Compound, Symmetry, Case, Functional, Remark, Fermi contact hyperfine parameter a of ¹¹⁵In [MHz], b(¹¹⁵In) (A∥ = a + 2b) [MHz]
bixbyite In2O3, Ia-3, "Sn on In's site next to a vacancy of In, charge -1, spin 1/2, on the In site with 6 O at a mean 2.18 Å and the In site with 6 O at a mean 2.19 Å, about C1 symmetry, nucleus: In with 6 O at 2.12 to 2.23 Å, 4.7 Å from the atom with the most spin", PBEsol on HSE06 geometries, this charge is never the stable one; the isotropic part lacks core polarization, -25.8, 1.12
IGZO, P2/m, "Ga-site vacancy, Ga and Zn ordered in rows, charge -2, spin 1/2, about Cs symmetry, nucleus: In with 6 O at 2.09 to 2.25 Å, 4.81 Å from the atom with the most spin, mean of 2 alike", PBEsol on HSE06 geometries, "this charge is never the stable one; a lower, rearranged state exists; the state is in doubt; the isotropic part lacks core polarization", -26.3, 0.84